DFT results

[r²SCAN] Σ17 [001] symmetric tilt grain boundary on the (530) plane of diamond-type Si: nearest-neighbor Si-Si distance = 2.30 Å